{"formula": "CaCo2Ge2", "sg": "No. 139", "case": "fixed CaCo2Sn2 cell", "xc": "PBEsol", "spin polarisation in the vicinity of the Fermi level [%]": 23.37, "highest spin magnetic moment among all atomic sites [Bohr magnetons]": 0.178}
{"formula": "cinnabar (HgS)", "sg": "P3221", "case": "at 1 GPa", "xc": "HSE06+D3", "relative change in volume ΔV/V0 [%]": -5.737}
{"formula": "MgSn3O4", "sg": "P4mm", "case": "at 0.5 GPa", "xc": "HSE06", "computed direct gap Eg,dir [eV]": 2.389}
{"formula": "GdAu6Si2", "sg": "P4/mmm", "xc": "HSE06", "computed band-gap energy [eV]": 0.0}